CrPCl, two-dimensional crystal, uniaxial strain of +3% in the sheet plane, transverse to the shortest primitive vector / CHGNet 0.3.0 (machine-learned potential) / ΔE vs. the undeformed cell 1.373 meV atom⁻¹ / 2D uniaxial stress σ (positive in tension) 0.417 N/m
KI (Fm-3m), -1.5% uniaxial strain along [110], other dimensions held / PET-MAD-S 1.6 (machine-learned potential) / ΔE vs. the undeformed cell 0.669 meV atom⁻¹ / axial stress under uniaxial loading (tensile positive) -0.327 GPa
HfZr2TiSi4 (No. 6), -3% biaxial (001) strain at constant perpendicular cell length / DFT (r2SCAN) / ΔE vs. the undeformed cell 38.08 meV atom⁻¹ / average in-plane stress (tensile positive) -12.90 GPa
ScInGa2Al2N6 (No. 8), +1% biaxial (100) strain at constant perpendicular cell length / DFT (r2SCAN) / ΔE vs. the undeformed cell 2.868 meV atom⁻¹ / average in-plane stress (tensile positive) 3.963 GPa